Simulation summary

formula; space group; functional; result
monoclinic SiGe5N8; Pm; DFT-PBEsol; average electron effective mass 0.29 m_e
Ti2MoNi; P4/mmm; EAM (force field); bulk modulus 139 GPa